Simulation summary

vdW-DF-C09 predicts that Ru5Pt3 (P-6m2, #187) has a density of electronic states g(E) within roughly 0.2 eV on either side of the Fermi level of 1.124 states/eV per atom.
PBEsol gives GaAs (P4/mmm, #123) (remark: doubtful) a density of electronic states g(E) within roughly 0.2 eV on either side of the Fermi level of 0.493 states/eV per atom and a ⟨v_F⟩ of 9.491 10⁵ m/s.
TPSS predicts that Hf3ZrN4 (Imm2, #44) (+2% uniaxial strain along [010]) has a density of electronic states g(E) within roughly 0.2 eV on either side of the Fermi level of 0.268 states/eV per atom.
r²SCAN predicts that hexagonal close-packed Lu has a density of electronic states g(E) within roughly 0.2 eV on either side of the Fermi level of 1.691 states/eV per atom and a ⟨v_F⟩ of 2.944 10⁵ m/s.